Computed values

Task: estimate the r²SCAN result for hexagonal SnMn3.
Answer: crystallographic density Dx 7.133 g/cm3, ⟨dNN⟩ 2.829 angstrom, lattice parameter a 5.754 angstrom, lattice constant c 4.604 angstrom and average Sn-site bond length (12 nearest neighbors) 2.868 angstrom
As measured, it has a = 5.66, c = 4.53 Å (hexagonal DO19).